DFT results

r2SCAN meta-GGA gives CuZn$_{3}$Al$_{12}$ (#123) a states at the Fermi level per eV per atom of its element (Cu 3d) of 0.13, a states at the Fermi level per eV per atom of its element (Zn 3d) of 0.019 and a states at the Fermi level per eV per atom of its element (Al 3p) of 0.26.
r2SCAN meta-GGA predicts that Y$_{2}$Zn$_{5}$Al (#63) has a permittivity at 633 nm (ε1) of -6.2 and a permittivity at 633 nm (ε2) of 15.